Calculated properties

Task: estimate the PBEsol on r²SCAN+rVV10 geometries result for an isolated slab of 10 cation layers cleaved from bulk rutile TiO2 (P42/mnm) along the (001) plane (2×2 slab model with a 84 Å² cross section, 4 NH3 added to each of its two faces) (remark: not checked against measurements; these methods wrongly put other TiO2 phases below rutile).
Answer: total energy minus the energies of bulk rutile (P42/mnm) and isolated NH3 at 0 K 127.9 meV per cation